Calculated properties

Crystal; System; Functional; Remark; Result
reaction RuO(dmpd)* → RuO* + dmpd* on Ru(0001); dmpd: 2,4-dimethylpentadienyl; r2SCAN+rVV10//rev-vdW-DF2; "the same calculation in rev-vdW-DF2 missed its lab check; the barrier may be far too high, as the path may not begin at the reactant's lowest pose; an earlier saddle may be higher"; intrinsic activation energy of the surface step, from the adsorbed reactant 1.10 eV
dissociation of adsorbed Rh(acac)3 into adsorbed Rh(acac)2 and adsorbed acac on Rh(111); acac: acetylacetonate; optB88-vdW//rev-vdW-DF2; "the same calculation in rev-vdW-DF2 missed its lab check; only an estimate, as no saddle converged"; "intrinsic activation energy of the surface step, from the adsorbed reactant 0.77 eV; TS energy vs. gas-phase reactant -1.75 eV"
the reaction SiBr2I2* → SiBr2I* + I* on Si-terminated Mo3Si(110); -; RPBE//rev-vdW-DF2; "the barrier may be too low, as DFT didn't follow the whole path; the saddle is mainly another motion than the bond's breaking"; "intrinsic activation energy of the surface step, from the adsorbed reactant 0.20 eV; TS energy vs. gas-phase reactant -0.56 eV"
decomposition of chemisorbed or physisorbed AlHI to surface-bound AlI and H on Al/Ni-terminated NiAl(110); -; RPBE//rev-vdW-DF2; -; intrinsic activation energy of the surface step, from the adsorbed reactant 0.08 eV
the reaction CCHCHCC* → CHCHCC* + C* on Al/Rh-terminated RhAl(110); -; rev-vdW-DF2; "this method missed its lab check; the barrier may be too low, as DFT didn't follow the whole path"; intrinsic activation energy of the surface step, from the adsorbed reactant 2.02 eV
decomposition of chemisorbed or physisorbed CH3NH to surface-bound CH2NH and H on Ni/Si-terminated NiSi(111); -; optB88-vdW//rev-vdW-DF2; "the same calculation in rev-vdW-DF2 missed its lab check; the barrier may be too low, as DFT didn't follow the whole path"; intrinsic activation energy of the surface step, from the adsorbed reactant 0.97 eV
Si2H6* → SiH3SiH2* + H* on Mo-precovered, Si-terminated tetragonal MoSi2(112) (19.4 Mo/nm²); surface cell area 1.24 nm²; r2SCAN+rVV10//rev-vdW-DF2; "the same calculation in rev-vdW-DF2 missed its lab check on clean surfaces' barriers; the surface itself rearranges; the layer rearranges into a lower form than its reference; an adsorbed state may be short-lived; it may split as it lands; only an estimate, as no saddle converged"; intrinsic activation energy of the surface step, from the adsorbed reactant 0.08 eV
surface decomposition of SiHCl3* to SiCl3* + H* on the Si termination of NiSi2(111); -; RPBE//rev-vdW-DF2; the reactant is unbound in this method, so this means little; intrinsic activation energy of the surface step, from the adsorbed reactant 0.66 eV
the reaction cyclo[CCCH(O)CHCHCH]* → CHCHCHCCCHO* on Mo(110); -; optB88-vdW//rev-vdW-DF2; the same calculation in rev-vdW-DF2 missed its lab check; intrinsic activation energy of the surface step, from the adsorbed reactant 0.91 eV
SiH2F2_ads → SiHF2_ads + H_ads on silicon-terminated tetragonal WSi2(112); -; rev-vdW-DF2; this method missed its lab check; "intrinsic activation energy of the surface step, from the adsorbed reactant 0.40 eV; TS energy vs. gas-phase reactant 0.16 eV"
the reaction AlCl2I* → AlClI* + Cl* on Al-terminated Al3Ta(110); -; RPBE//rev-vdW-DF2; -; "intrinsic activation energy of the surface step, from the adsorbed reactant 0.36 eV; TS energy vs. gas-phase reactant -1.13 eV"
the reaction Ti(C2H4)I3* → TiI3* + C2H4* on Al-terminated Al3Ti(110); -; RPBE//rev-vdW-DF2; the program warned about an electronic state; intrinsic activation energy of the surface step, from the adsorbed reactant 0.33 eV